Computed values

When KLiBaH4 (Cmcm) is calculated with r²SCAN, the avg. Bader charge (K) is 0.78 e, the avg. Bader charge (Li) is 0.87 e, the avg. Bader charge (Ba) is 1.40 e and the avg. Bader charge (H) is -0.76 e.
When Fr2NaCeBr6 (Fm-3m) is calculated with r2SCAN+U, the avg. Bader charge (Fr) is 0.89 e, the avg. Bader charge (Na) is 0.88 e, the avg. Bader charge (Ce) is 1.98 e and the avg. Bader charge (Br) is -0.77 e.
We ran r²SCAN on CaF4Ge (Amm2) and found that its avg. Bader charge (Ca) is 1.71 e, its avg. Bader charge (Ge) is 1.55 e and its avg. Bader charge (F) is -0.82 e.
We ran r²SCAN on O7RaSi2Zn2 (Cmcm) and found that its avg. Bader charge (Ra) is 1.72 e, its avg. Bader charge (Zn) is 1.36 e, its avg. Bader charge (Si) is 3.31 e and its avg. Bader charge (O) is -1.58 e.
When MnRhSi (Pnma) is calculated with r²SCAN, the avg. Bader charge (Mn) is 0.85 e, the avg. Bader charge (Rh) is -1.27 e and the avg. Bader charge (Si) is 0.41 e.
When B6HfTi2 (P6/mmm) is calculated with r²SCAN, the avg. Bader charge (Hf) is 1.69 e, the avg. Bader charge (Ti) is 1.53 e and the avg. Bader charge (B) is -0.79 e.
When Tl2AgCuI4 (I-42m) is calculated with r2SCAN+rVV10, the avg. Bader charge (Tl) is 0.60 e, the avg. Bader charge (Ag) is 0.34 e, the avg. Bader charge (Cu) is 0.39 e and the avg. Bader charge (I) is -0.48 e.
When GaMgSc2 (Fm-3m) is calculated with r²SCAN, the avg. Bader charge (Sc) is 1.19 e, the avg. Bader charge (Mg) is 0.73 e and the avg. Bader charge (Ga) is -3.12 e.
We ran r²SCAN on EuHg (Pm-3m) and found that its avg. Bader charge (Eu) is 1.22 e and its avg. Bader charge (Hg) is -1.22 e.
We ran r2SCAN+U on CaF8LiPu (C2) and found that its avg. Bader charge (Li) is 0.93 e, its avg. Bader charge (Ca) is 1.71 e, its avg. Bader charge (Pu) is 3.02 e and its avg. Bader charge (F) is -0.71 e.
When Ga2Mg12Pd5 (C2/m) is calculated with r²SCAN, the avg. Bader charge (Mg) is 1.41 e, the avg. Bader charge (Pd) is -2.57 e and the avg. Bader charge (Ga) is -2.06 e.
When SrPdPt3B (P6/mmm) is calculated with r²SCAN, the avg. Bader charge (Sr) is 1.44 e, the avg. Bader charge (Pd) is -0.23 e, the avg. Bader charge (Pt) is -0.52 e and the avg. Bader charge (B) is 0.35 e.